Calculated properties

[r2SCAN] Ni3In2 [P63/mmc], (10-11) surface, 8.5 Å film: work function = 4.42 eV
[r2SCAN+SOC] Ti3Ga [Pm-3m], (111) surface, 13.7 Å film: work function = 4.30 eV
[SCAN+rVV10] tetragonal Th2NSbO(100) slab [I-4m2, #119], 6.0 Å film: work function = 2.72 eV
[r2SCAN+SOC] NbMo2Se4Te2, neutral tellurium vacancy in a sheet, 27-atom cell: work function = 5.31 eV
[vdW-DF-C09] CaCo4In6 [I-42m], (001) surface, 9.5 Å film: work function = 4.18 eV
[LDA] trigonal Zr-Ni-Au-Al compound ZrNiAuAl(10-10) slab [P-3m1, #164], 14.7 Å film: work function = 3.80 eV
[BLYP] SrMg2Ag4 [I4/mmm], (100) surface, 3.6 Å film: work function = 3.98 eV
[MS-B86bl] Hf2ZnC [R-3m], (11-20) surface, 9.7 Å film: work function = 3.11 eV